DFT results

rSCAN gives Sc4CuAu3 (Im-3m) a density of states N(E) averaged over approximately EF ± 0.4 eV of 0.682 states/eV per atom. LAK gives Br4 K2 Pt1 (P4/mmm) (ε_biax = +1% in the (001) plane) an electron effective mass of 0.68 m_0. PET-OMat-S+D3(BJ) (machine-learned potential) gives Cu2InScO4 (R-3m) a polycrystalline shear modulus in the Voigt-Reuss-Hill approximation of 38.82 GPa, a VRH Young's modulus of 106.2 GPa, a second-order elastic constant C11 of 186.9 GPa, a second-order elastic constant C12 of 71.06 GPa, a second-order elastic constant C13 of 101.3 GPa and a second-order elastic constant C33 of 347.7 GPa. PET-OMat-S (machine-learned potential) predicts that ordered Ga0.5Al0.5N (P3m1) (ε_biax = +2.4% in the (0001) plane) has a strain energy of 16.25 meV/atom and an average in-plane stress (tensile positive) of 9.307 GPa. DFT-PBEsol predicts that ordered AlP0.5Sb0.5 (P-4m2) has a mh* (harmonic average over directions) of 0.234 m_0. DFT (r2SCAN) gives rock-salt LiF (uniaxial strain ∥ [001]: +3%, transverse dimensions constant) a strain energy of 1.951 meV/atom and a σ_uniaxial (tensile > 0) of 3.834 GPa. PET-OMAD-S (machine-learned potential) predicts that Bi1 In4 P3 (I-42m) has a volume of 28.0 A^3/atom. revPBE gives Ba2 N1 (R-3m) (+2.4% (0001) biaxial strain, out-of-plane dimension fixed) a density of states N(E) averaged over approximately EF ± 0.2 eV of 0.547 states/eV per atom and a Fermi velocity averaged over the Fermi surface of 3.007 10⁵ m/s. DFT-PBE gives N4 Ti1 Y3 (Pm-3m) a polycrystalline shear modulus in the Voigt-Reuss-Hill approximation of 133.1 GPa, a VRH Young's modulus of 318.9 GPa, a Γ-point frequency of the computational cell's topmost phonon branch of 493.1 cm⁻¹, a Hill-averaged Poisson ratio of 0.198, an isotropic aggregate VP of 7.869 km/s and a speed of sound (shear waves, polycrystal) of 4.828 km/s. DFT-PBEsol gives zinc-blende BeS (F-43m) (remark: without LO-TO splitting) a maximum zone-center phonon frequency (no LO-TO splitting) of 575 cm⁻¹. DFT-PBEsol gives In2 Zn3 (R-3m) (keeping the Li3In2 lattice) a computed band gap of 0.00 eV. DFT-PBEsol gives Hg1 Se1 Te1 Zn1 (Pmm2) a bulk modulus B of 51 GPa.